## CO adsorbed on Pt(111)
rev-vdW-DF2 results
shortest C–Pt bond length between adsorbate and surface: 2.10 Å
C–O bond length in the adsorbate: 1.19 Å